{"compound": "α-NbPd3 (001)", "system": "top layer half a plane of Pd, then NbPd", "method": "DFT-r2SCAN", "surface energy [J/m²]": 2.14}
{"compound": "La2Rh3Sn5 (110)", "space_group": "No. 72", "system": "top layer half a plane of Rh, then Sn", "method": "DFT-r2SCAN", "surface energy [J/m²]": 1.15}
{"compound": "PbSe (lead(II) selenide)", "space_group": "No. 63", "system": "(111) facet, top layer PbSe, then PbSe", "method": "r²SCAN+rVV10", "surface energy [J/m²]": 0.39}
{"compound": "La5YP6 (010)", "space_group": "No. 12", "system": "top layer La2P2, then LaYP2", "method": "r²SCAN+rVV10", "surface energy [J/m²]": 1.41}
{"compound": "PtAgB (10-11)", "space_group": "No. 166", "system": "top layer Ag, then B", "method": "DFT-r2SCAN", "surface energy [J/m²]": 1.32}
{"compound": "Ca2NBr (calcium nitride bromide)", "space_group": "No. 166", "system": "(0001) facet, top layer half a plane of Br, then Ca", "method": "DFT-r2SCAN", "surface energy [J/m²]": 0.54}
{"compound": "B1 barium monoselenide (100)", "system": "top layer BaSe, then BaSe", "method": "r²SCAN+rVV10", "surface energy [J/m²]": 0.44}
{"compound": "Ca3In2As4 (110)", "space_group": "No. 58", "system": "top layer As, then In, Ca and As", "method": "r²SCAN+rVV10", "surface energy [J/m²]": 0.82}
{"compound": "Rb3Ta(O2)4 (rubidium tetraperoxotantalate)", "space_group": "No. 121", "system": "(110) facet, top layer half a plane of Rb, then O", "method": "DFT-r2SCAN", "surface energy [J/m²]": 0.39}
{"compound": "ZrCr2 (001)", "space_group": "No. 63", "system": "top layer half a plane of Cr, then Zr", "method": "DFT-r2SCAN", "surface energy [J/m²]": 2.17}
{"compound": "Ca2Hf3O8 (100)", "space_group": "No. 12", "system": "top layer Ca, then 4 O", "method": "DFT-r2SCAN", "surface energy [J/m²]": 0.83}
{"compound": "Tl2Pb(SeO4)2", "space_group": "R-3m", "system": "(11-20) surface, ending in 2 O over Tl2PbSe2O4", "method": "r²SCAN+rVV10", "surface energy [J/m²]": 0.42}
{"compound": "MgPt5Ge (100)", "space_group": "No. 123", "system": "top layer half a plane of MgPt2, then Pt3Ge", "method": "DFT-r2SCAN", "surface energy [J/m²]": 1.92}
{"compound": "Mg2NiO3 (010)", "space_group": "No. 71", "system": "top layer Mg2NiO3, then Mg2NiO3", "method": "r²SCAN+U", "surface energy [J/m²]": 1.12}
{"compound": "YNiGe2 (010)", "space_group": "No. 63", "system": "top layer Ge, then Y", "method": "DFT-r2SCAN", "surface energy [J/m²]": 1.50}
{"compound": "YPdZn (100)", "space_group": "No. 62", "system": "top layer Y, then Zn", "method": "DFT-r2SCAN", "surface energy [J/m²]": 1.38}